Crystal, Symmetry, Case, Theory, Remark, CBM depth below vacuum [eV], experiment
orthorhombic MgZnS₂, #62, "(0 1 0)-oriented surface, 9.1 Å thick", PBEsol, -, 3.47, -
monoclinic PdSnSe₄, #12, "sheet, 2-layer slab", HISS, -, 5.00, -
monoclinic MgLa₂PtO₆, #14, "(0 1 0)-oriented surface, 11.3 Å thick", r2SCAN, -, 4.52, -
PtTeSe4, C2/m, "sheet, 1 layer", LDA, -, 4.86, -
tetragonal AgZnAsO₄, #82, "(1 0 0)-oriented surface, 12.4 Å thick", LDA, -, 5.88, -
orthorhombic CuInS₂, #62, "(1 0 0)-oriented surface, 6.4 Å thick", r2SCAN, -, 4.38, "CuInS2 (chalcopyrite, I-42d): electron affinity 4.04 eV"
orthorhombic KAs, #19, "(0 0 1)-oriented surface, 5.8 Å thick", WC, -, 0.49, -
corundum-type V2O3, R-3c, "(10-11) surface, 6.0 Å film", r2SCAN, -, 4.12, -
monoclinic Sc₂Ag₂SnS₆, #12, "(0 1 0)-oriented surface, 11.2 Å thick", HSE06, -, 4.05, -
hexagonal SrHOBr, #186, "(112̄0)-oriented surface, 6.2 Å thick", WC, -, 1.11, -
tetragonal SrCu₂SiS₄, #121, "(1 0 0)-oriented surface, 12.3 Å thick", PBEsol, -, 3.27, -
tetragonal Li₂HgSiSe₄, #121, "(1 0 0)-oriented surface, 8.6 Å thick", PBEsol, -, 4.26, -
rhombohedral YBiO₃, #148, "(0001)-oriented surface, 9.8 Å thick", LDA, -, 3.82, -
orthorhombic Zn₂NBr, #33, "(1 0 0)-oriented surface, 12.4 Å thick", PBEsol, -, 4.14, -
monoclinic GaAl₃N₂P₂, #8, "(0 1 0)-oriented surface, 6.9 Å thick", PBEsol, -, 3.80, -
monoclinic InBNP, #8, "(0 1 0)-oriented surface, 6.0 Å thick", r2SCAN, -, 3.86, -
trigonal AlGeTe₃, #162, "sheet, 2-layer slab", r2SCAN-L, -, 3.97, -
Ga4AlSb5, I-4, "(100) surface, 19.4 Å film", HISS, -, 3.92, -
orthorhombic MgCd₂SSe₂, #71, "(0 1 0)-oriented surface, 11.0 Å thick", HSEsol, -, 4.35, -
zircon-type CeSiO₄, -, "(1 1 0)-oriented surface, 9.9 Å thick", r2SCAN, -, 5.90, -
rhombohedral Cs₂SnHgBr₆, #148, "(101̄0)-oriented surface, 9.2 Å thick", PBEsol, "doubtful: the cells may differ in a second way, such as a distortion that only some of them made, so their differences needn't come from the stated change", 3.98, -
orthorhombic SrSeO₃, #62, "(1 0 0)-oriented surface, 12.5 Å thick", LDA, -, 2.14, -
perovskite SrHfS₃, #62, "(1 0 0)-oriented surface, 3.5 Å thick", r2SCAN+D3(BJ)+SOC, -, 4.51, -
FeIn2Se4, I-42m, "(101) surface, 15.4 Å film", HSE06, doubtful: this k-mesh is coarse for a metal, 4.82, -
monoclinic CoCl₃, #12, "sheet, 1-layer", HISS, -, 4.76, -
trigonal Na₂LiCoH₆, #164, "(112̄0)-oriented surface, 10.0 Å thick", TM, -, 2.78, -
2H-SnS₂, -, "sheet, 5-layer slab", HSE06@PBE, -, 4.95, SnS2 (P-3m1): electron affinity 4.24 eV
trigonal Be₂HgZnTe₄, #156, "(112̄0)-oriented surface, 6.3 Å thick", r2SCAN, -, 3.64, -
hexagonal MgPbSSe, #187, "(112̄0)-oriented surface, 6.0 Å thick", PBEsol, -, 4.43, -
monoclinic Ga₃Al₂PAs₄, #8, "(0 1 0)-oriented surface, 4.0 Å thick", HSE06, -, 3.45, -
monoclinic Mo₂S₃Te, #12, "sheet, 1-layer", HSE12s, doubtful, 3.47, -
Pb3Sn2SSe4, I4/mmm, "(100) surface, 4.2 Å film", LDA, -, 3.70, -